Crystal; Case; Functional; Remark; Eth (thermochemical, 0 K) [eV]
formation of the SiH₃⁺/PH₂⁻ ion pair in electron collisions with free PH₂(SiH₃) molecules; -; B2GP-PLYP-D3(BJ)//ωB97X-D3(BJ); not checked against measurements; 9.86
gas-phase ion-pair formation e⁻ + 1-C4H8 → CH3CH2CHCH⁺ (rearranged) + H⁻ + e⁻; parent molecule: 1-butene; r²SCAN-D4//ωB97X-D3(BJ); not checked against measurements; 10.99
IrCl₃⁻ + OH channel of dissociative attachment to IrCl₃(OH) in the gas phase; -; B2GP-PLYP-D3(BJ)//ωB97X-D3(BJ); "not checked against measurements; a ground state's spin is unsure"; -0.83
the gas-phase dissociative ionization e⁻ + InMe(tBu) → In(tBu)⁺ + CH3 + 2 e⁻; -; CCSD(T)//ωB97X-D3(BJ); not checked against measurements; 7.63
electron-induced breakup of a free HNiPr₂ molecule into structurally rearranged (CH₃)₂CHNHCH(CH₂)CH₃⁺, a neutral hydrogen atom and 2 outgoing electrons; parent molecule: diisopropylamine; B2GP-PLYP-D3(BJ)//ωB97X-D3(BJ); this method's mean absolute error is over its lab check's limit; 8.48
the gas-phase dissociative electron attachment e⁻ + SbH2F → SbH2 + F⁻; -; r²SCAN-D4//ωB97X-D3(BJ); not checked against measurements; 1.00
the gas-phase dissociative ionization e⁻ + PbCl4 → PbCl3⁺ + Cl + 2 e⁻; -; PBE0-D3(BJ)//ωB97X-D3(BJ); not checked against measurements; 11.76
gas-phase dissociative ionization e⁻ + ZrCpBr2 → ZrBr2⁺ + Cp + 2 e⁻; -; PBE0-D3(BJ)//ωB97X-D3(BJ); not checked against measurements; 11.85